Computed values

RPBE run on Bi at the Σ5 symmetric tilt grain boundary on the (210) plane with [001] tilt axis in fcc Cu, 1 solute atom per 0.86 nm² (remark: the same calculation in r2SCAN missed its lab check) finished: solute segregation energy to the lowest-energy site from a substitutional site in bulk Cu (negative if bound) = -1.12 eV